## InGaZnO4 in the amorphous state, In atom (bonded to 5 O; 2.90 Å from the defect) at interstitial H (charge -1; as H on metal; nearest metals Ga at 1.6 Å, Zn at 1.7 Å, In at 2.9 Å, Zn at 3.0 Å and Zn at 3.5 Å)
HSE06 on r²SCAN geometries results
remark: such values missed their lab check, which had only other elements; a learned potential made the glass; usually not the lowest form at this charge; includes a lasting rearrangement of the glass
quadrupole coupling C_Q of ¹¹⁵In: 157 MHz